At the N12 level, the (11-20) surface of Zr2NiP2 in P6_3/mmc (5.6 Å film) shows an E_vac − E_F of 3.75 eV.
According to DFT (LDA), the (001) surface of Ca3Ir2Zn3 in Cmcm (22.2 Å film) has an E_vac − E_F of 3.47 eV.
According to DFT-r2SCAN, the (001) surface of Au8Cu in I4/mmm (3.9 Å film) has an E_vac − E_F of 5.15 eV.
At the HISS level, an isolated sheet of NbTe2 (niobium ditelluride) in P6_3/mmc (2 layers) (remark: doubtful) shows an E_vac − E_F of 5.42 eV.
At the r2SCAN+SOC level, the (100) surface of PdAuAgIn in I-4m2 (10.4 Å film) shows an E_vac − E_F of 4.41 eV.
At the DFT-PBEsol level, the (11-20) surface of TiPd4Al3 in R-3m (10.9 Å film) shows an E_vac − E_F of 4.60 eV.
At the optB88-vdW level, the (100) surface of BaRhPtIn2 in P4/nmm (4.6 Å film) shows an E_vac − E_F of 3.02 eV.
According to r2SCAN+D3(BJ), a sheet of Be2H3BO5 in P1 (3 layers) (remark: doubtful) has an E_vac − E_F of 2.59 eV.
At the DFT-HSE06 level, the (100) surface of URh2Ge2 in P4/nmm (6.2 Å film) (remark: not the ground state) shows an E_vac − E_F of 3.99 eV.
According to r2SCAN+SOC, the (010) surface of WGeAs in C2/m (8.1 Å film) has an E_vac − E_F of 4.84 eV.
According to DFT-HSE06, the (001) surface of LaNiAu2 in Cmcm (15.0 Å film) has an E_vac − E_F of 4.21 eV.
At the MS-PBEl level, the (110) surface of TiTaWAl in P4mm (6.9 Å film) shows an E_vac − E_F of 4.64 eV.
According to DFT (LDA), the (100) surface of MoCoNi2Si5 in I-4m2 (3.8 Å film) has an E_vac − E_F of 4.71 eV.
According to DFT-r2SCAN, a film with its surfaces parallel to the (110) planes of MoNi2Zn (about 7 Å thick, with Cr for the outermost Mo) has an E_vac − E_F of 4.51 eV.
At the r2SCAN+SOC level, the (100) surface of La3Cu in Pnma (7.0 Å film) shows an E_vac − E_F of 2.84 eV.
At the DFT-r2SCAN level, the (110) surface of CoPt3 in Pmmm (6.6 Å film) shows an E_vac − E_F of 5.41 eV.
At the DFT-PBEsol level, a film with its surfaces parallel to the (0001) planes of CoCu4 (about 10 Å thick ({111} on the underlying cubic axes), with Fe for the outermost Cu) shows an E_vac − E_F of 5.29 eV.
At the DFT-PBEsol level, the (101) surface of Zr4Ru in I4/m (12.1 Å film) shows an E_vac − E_F of 3.30 eV.
According to WC, the (10-11) surface of MgNi2In4 in R-3m (11.1 Å film) has an E_vac − E_F of 3.78 eV.
According to DFT-HSE06, the (110) surface of PdAl2 in Fm-3m (6.2 Å film) has an E_vac − E_F of 4.46 eV.
According to DFT-r2SCAN, the (110) surface of PdAu8 in I4/mmm (6.1 Å film) (remark: doubtful) has an E_vac − E_F of 5.13 eV.
At the DFT-HSE06 level, the (100) surface of Hf2PdGe2 in P4/mbm (9.8 Å film) shows an E_vac − E_F of 3.56 eV.
According to TM, the (110) surface of Y2SbTe in P4/mmm (18.3 Å film) (remark: doubtful) has an E_vac − E_F of 3.30 eV.
At the DFT-HSE06 level, the (100) surface of ScTiP in P4/nmm (13.0 Å film) shows an E_vac − E_F of 3.81 eV.